Formula; Space group; Case; Method; Density of states within about 0.4 eV of the Fermi level [states/eV per atom]
HfAsP; P4/nmm; Zr substituting for Hf, 1 in 8; DFT (PBEsol); 0.326